Simulation summary

Calculations on 1T-HfSe<sub>2</sub> in P-3m1 ((0001) in-plane biaxial strain of -1.6%) with B3PW91 yield a calculated band gap of 1.2 eV. Experimentally, unstrained HfSe2 (CdI2 type, P-3m1) has a band gap of 1.13 eV (indirect, optical absorption). Calculations on KRbO8I2 in R-3m with DFT (PBEsol) yield a density of 3.331 g/cm³, a mean distance to the nearest neighbour of 1.958 Å, a lattice constant a of 6.609 Å, a lattice constant c of 20.02 Å and a mean distance from the Rb site to its 6 nearest neighbours of 2.824 Å. Calculations on AlGaYN<sub>3</sub> in P2<sub>1</sub> ([010] axis strained uniaxially by +0.8%) with DFT (PBE) yield a lattice constant a of 5.841 Å, a lattice constant b of 5.266 Å, a lattice constant c of 5.896 Å, a density of 4.799 g/cm³, a mean distance to the nearest neighbour of 1.973 Å and a shortest distance from N to its first shell of neighbours of 1.892 Å. Calculations on HfGeO<sub>4</sub> in P-4m2 (under 20 GPa pressure) with GW (G0W0 from PBE) yield a calculated band gap of 2.5 eV. With DFT-LDA, we obtain for WTaCN in Pmn2<sub>1</sub> a volume of 10 Å³/atom. Calculations on Al<sub>6</sub>WTi in P4/mmm ((001) in-plane biaxial strain of -1.6%) with DFT (PBE) (remark: without LO-TO splitting) yield a top optical phonon of 387 cm-1. Calculations on TaSiC<sub>2</sub> in P6<sub>3</sub>mc with r2SCAN meta-GGA yield a lowest optical phonon at the zone centre (negative if imaginary) of 71.03 cm⁻¹. With DFT (PBEsol), we obtain for NbHf<sub>3</sub>C<sub>4</sub> in Pm-3m (remark: without LO-TO splitting) a top optical phonon of 597 cm-1. With DFT (PBE), we obtain for D019 SnTi<sub>3</sub> in P6<sub>3</sub>/mmc a volume of 18 Å³/atom. With DFT-LDA, we obtain for a 2D form of TiCl<sub>3</sub> a net moment of 0.2 μB/atom. With MACE-MPA-0 (machine-learned potential), we obtain for ordered Ta<sub>0.5</sub>Nb<sub>0.5</sub>MoNi<sub>6</sub> in Pmm2 a lowest optical phonon at the zone centre (negative if imaginary) of 87.63 cm⁻¹. With PW91, we obtain for SnSi3 in P3m1 (+1.6% biaxial strain in the (0001) plane, other dimensions held) an energy relative to the unstrained cell of 6.328 meV/atom and a mean in-plane stress, positive in tension of 2.461 GPa.